Simulation summary

* tetragonal N5 Ta4 in I4/m, magnesium hopping between interstitial positions: r²SCAN QB(Mg, TS) from Bader charge analysis 1.72 e, Mg magnetic moment at the saddle point 0 Bohr magnetons, saddle-point relaxation volume 11.6 Å^3, nearest magnesium-nitrogen distance at the transition state 2.07 Å
* orthorhombic molybdenum mononitride in Pnma, magnesium diffusion via vacancies, on the Mo site, paired with a V_Mo, axes b < c < a: r²SCAN (remark: a structure wasn't relaxed in its final electronic state) magnesium Bader net charge in the minimum-energy state 1.72 e, μ(Mg) in the lowest-energy state 0 Bohr magnetons, relaxation volume Ω_rel of the lowest-energy state -5.0 Å^3, closest Mg-N contact in the lowest-energy structure 2.13 Å
* 4H-carborundum, magnesium at the silicon position paired with the oxygen interstitial, 4H polytype, charge -2, on the Si site with 4 C at 1.88 to 1.89 Å and the C site with 4 Si at 1.88 to 1.90 Å, atom: Mg with 1 O at 1.89 Å and 4 C at 2.06 to 2.18 Å, part of the defect: r²SCAN QTAIM atomic charge of Mg in the ground state 1.58 e
* magnesium monoxide, fluorine at the oxygen position paired with gallium at the magnesium position, charge state 0: r²SCAN mean Bader charge on 4 Mg atoms at 2.3 Å from the defect centre 1.68 e, mean Bader charge on 4 O atoms at 2.6 Å from the defect centre -1.63 e, Bader atomic charge at a single Mg site (distance to defect centre: 3.1 Å) 1.66 e, Bader atomic charge at a single O site (distance to defect centre: 3.4 Å) -1.60 e, mean Bader charge on 4 O atoms at 3.6 Å from the defect centre -1.67 e
* cubic Ru1 Ti1 in Pm-3m, magnesium diffusion via vacancies, occupying the Ru lattice site, associated with a missing Ru atom: r²SCAN magnesium Bader net charge in the minimum-energy state 1.51 e, μ(Mg) in the lowest-energy state 0 Bohr magnetons, relaxation volume Ω_rel of the lowest-energy state 0.9 Å^3, closest Mg-Ti contact in the lowest-energy structure 2.70 Å, closest Mg-Ru contact in the lowest-energy structure 3.03 Å
* Mg substituted at the Pd position in non-crystalline Pd80Si20, site-averaged: r²SCAN (remark: a learned potential made the glass) Bader partial charge of magnesium 1.62 e, volume assigned to magnesium by Bader partitioning of the charge density 5.3 Å^3, magnetic moment of Mg 0 Bohr magnetons, first-neighbour distance of the Mg atom 2.62 Å
* Mg substituted at the Ti position in non-crystalline TiB2, site-averaged: r²SCAN (remark: a learned potential made the glass) Bader partial charge of magnesium 1.63 e, volume assigned to magnesium by Bader partitioning of the charge density 5.0 Å^3, magnetic moment of Mg 0 Bohr magnetons, first-neighbour distance of the Mg atom 2.29 Å
* Ti2AlN in P63/mmc, Mg on Ti's site: r²SCAN partial charge on magnesium from Bader analysis 1.64 e, local magnetic moment on Mg 0 Bohr magnetons, trace of the relaxation volume tensor 3.1 Å^3, shortest Mg-N interatomic distance 2.15 Å
* OH/H-terminated Ge(100)-(2×1) (one of each per dimer, all OH on the same side of the dimer row), Mg atom (in C5H5Mg; bonded to 5 C, and to 2 O of the surface) of the adsorbed product of the step O-H* + MgCp2 → O-Mg(C5H5)* + CpH, at a coverage of 0.78/nm²: r2SCAN on r2SCAN+rVV10 geometries (remark: the product may have lower forms) atoms-in-molecules (AIM) charge on Mg in the ground state 1.67 e, atoms-in-molecules (AIM) charge on Mg with the core vacancy present and its charge counted 2.20 e, change in adsorbate Bader electron population from the ground state to the core-hole state (overestimates electron transfer) 0.22
* an extra Mg atom in amorphous CaMgSi2O6, charge +1, mean over cells' lowest sites: r²SCAN (remark: a learned potential made the glass; charge or spin leaves the guest in some cells) Bader partial charge of magnesium 1.76 e, net spin moment 1 Bohr magnetons
* ordered Hf0.5Zr0.5O2 in Pc, magnesium at the hafnium position paired with strontium at the hafnium position, polar orthorhombic phase, Hf and Zr in alternate (001) planes, charge 0, atom: Mg with 7 O at 1.99 to 2.49 Å, part of the defect: r²SCAN QTAIM atomic charge of Mg in the ground state 1.69 e
* hexagonal rhenium in P63/mmc, magnesium diffusion via vacancies, occupying the Re lattice site, associated with a missing Re atom: r²SCAN magnesium Bader net charge in the minimum-energy state 1.57 e, μ(Mg) in the lowest-energy state 0 Bohr magnetons, relaxation volume Ω_rel of the lowest-energy state -2.9 Å^3, closest Mg-Re contact in the lowest-energy structure 2.73 Å
* cubic hafnium(IV) carbide in Fm-3m, magnesium diffusion via vacancies, occupying the Hf lattice site, associated with a missing Hf atom: r²SCAN QB(Mg, TS) from Bader charge analysis 1.69 e, Mg magnetic moment at the saddle point 0 Bohr magnetons, saddle-point relaxation volume 4.7 Å^3, nearest magnesium-carbon distance at the transition state 2.19 Å
* extra Mg atom in H-free amorphous silicon oxycarbide with 9% C, q = 0 e, averaged over the simulation cells: r²SCAN (remark: the glass is a bond-switching model) Bader charge on the magnesium (Mg) atom before migration 1.74 e, total magnetisation at the starting point of the migration path 0.0 Bohr magnetons, closest-atom distance from Mg at the starting site for migration 1.90 Å, glass strain energy at the initial minimum of the migration path 5.85 eV